{"formula": "Sc2InAl3N6", "sg": "P-3m1", "case": "+1.6% biaxial strain in the (0001) plane", "xc": "r2SCAN", "ΔE vs. the undeformed cell [meV/atom]": 8.574, "average of the two in-plane principal stresses (tension taken as positive) [GPa]": 8.599}
{"formula": "YSc2AlN4", "sg": "R-3m", "case": "+1.6% biaxial strain in the (10-10) plane, other dimensions held", "xc": "PBEsol", "ΔE vs. the undeformed cell [meV/atom]": 8.705, "average of the two in-plane principal stresses (tension taken as positive) [GPa]": 7.495}
{"formula": "In5SnSb3Te", "sg": "P1", "case": "-2.4% uniaxial strain along [010]", "xc": "PET-OMat-S (machine-learned potential)", "ΔE vs. the undeformed cell [meV/atom]": 2.709, "axial stress under uniaxial loading (tensile positive) [GPa]": -0.997}
{"formula": "orthorhombic AgHS", "sg": "Aem2, orthorhombic", "case": "+1.5% biaxial strain in the (100) plane", "xc": "r2SCAN+D3(BJ)", "ΔE vs. the undeformed cell [meV/atom]": 0.223, "average of the two in-plane principal stresses (tension taken as positive) [GPa]": 0.135}
{"formula": "tetragonal Ba2InO3F", "sg": "P4/nmm, tetragonal", "case": "-2% biaxial strain in the (001) plane", "xc": "PET-OMAD-S (machine-learned potential)", "ΔE vs. the undeformed cell [meV/atom]": 6.832, "average of the two in-plane principal stresses (tension taken as positive) [GPa]": -3.293}
{"formula": "tetragonal AlP", "sg": "P42/mnm, tetragonal", "case": "+0.5% biaxial strain in the (100) plane", "xc": "rSCAN", "ΔE vs. the undeformed cell [meV/atom]": 0.481, "average of the two in-plane principal stresses (tension taken as positive) [GPa]": 0.669}
{"formula": "trigonal Mg2Cd2SSe3", "sg": "P3m1, trigonal", "case": "-1% biaxial strain in the (11-20) plane", "xc": "r2SCAN", "ΔE vs. the undeformed cell [meV/atom]": 1.172, "average of the two in-plane principal stresses (tension taken as positive) [GPa]": -0.697}
{"formula": "orthorhombic PbCd3Se3Te", "sg": "Pmm2, orthorhombic", "case": "-3% biaxial strain in the (010) plane", "xc": "r2SCAN+rVV10", "ΔE vs. the undeformed cell [meV/atom]": 7.160, "average of the two in-plane principal stresses (tension taken as positive) [GPa]": -1.103}
{"formula": "wurtzite CdS", "sg": "P63mc", "case": "-1% uniaxial strain along [0001]", "xc": "LDA", "ΔE vs. the undeformed cell [meV/atom]": 0.532, "axial stress under uniaxial loading (tensile positive) [GPa]": -0.687}
{"formula": "monoclinic K2Ag2ThS4", "sg": "C2/m, monoclinic", "case": "-1.6% uniaxial strain along [100]", "xc": "SevenNet-0 (machine-learned potential)", "ΔE vs. the undeformed cell [meV/atom]": 1.083, "axial stress under uniaxial loading (tensile positive) [GPa]": -0.840}
{"formula": "MgTe", "sg": "F-43m", "case": "+0.8% biaxial strain in the (001) plane", "xc": "PET-OMat-S (machine-learned potential)", "ΔE vs. the undeformed cell [meV/atom]": 0.325, "average of the two in-plane principal stresses (tension taken as positive) [GPa]": 0.190}
{"formula": "monoclinic B4N3P", "sg": "Cm, monoclinic", "case": "-1.5% biaxial strain in the (001) plane, other dimensions held", "xc": "vdW-DF2", "ΔE vs. the undeformed cell [meV/atom]": 7.723, "average of the two in-plane principal stresses (tension taken as positive) [GPa]": -10.86}